Formula	Space group	Case	Theory	Remark	Result
InZn2SrGe	I4mm	lattice fixed to that of SrMg2InGe	PBEsol	-	density of states within about 0.2 eV of the Fermi level 0.236 states/eV per atom
VMoNi8	P4/m	-	r2SCAN+rVV10	-	density of states within about 0.2 eV of the Fermi level 1.103 states/eV per atom
L12 Co3Ti	-	-	r2SCAN	doubtful	density of states within about 0.2 eV of the Fermi level 0.835 states/eV per atom; mean Fermi velocity 2.806 10⁵ m/s; spin polarisation near the Fermi level -92.13 %; shear modulus (Hill average) 60.49 GPa; Young's modulus (Hill average) 164.9 GPa; elastic constant C11 220.2 GPa
Pd2Ti	I4/mmm	at a pressure of 5 GPa	PBEsol	-	density of states within about 0.2 eV of the Fermi level 0.681 states/eV per atom; mean Fermi velocity 3.349 10⁵ m/s